Simulation summary

crystal	space group	theory	remark	mixing energy relative to TaRuSb and NbRuSb in the F4̄3m structure [meV atom⁻¹]
cubic Ta₃NbRu₄Sb₄	P4̄3m	WC	doubtful: it includes the strain energy of another functional's geometry	-1.087
cubic TaNb₃Ru₄Sb₄	P4̄3m	WC	doubtful: it includes the strain energy of another functional's geometry	-1.024